Computed values

| formula | space group | system | functional | phononic part of the thermal conductivity [W/(m K)] | isotopically pure κ$_{ph}$ [W/(m K)] | lattice thermal conductivity κ$_L$ for 100 nm grains [W/(m K)] | lattice heat diffusivity [mm²/s] | volumetric specific heat at constant volume [MJ/(m³ K)] | heat-capacity-weighted anharmonic phonon linewidth as a percentage of frequency |
|---|---|---|---|---|---|---|---|---|---|
| RuO2F | Pnna | at 300 K | r2SCAN | 9.7 | 9.9 | 6.3 | 4.1 | 2.35 | 1.4 |
| Eu2GeOsO8 | C2 | at 300 K | r2SCAN | 3.8 | 3.8 | 2.7 | 1.5 | 2.52 | 1.9 |